formula, space group, theory, compression modulus [GPa]
WHfCAl, R3m, MACE-MPA-0 (machine-learned potential), 184
Zn4GeSiO8, I-4, MACE-MPA-0 (machine-learned potential), 123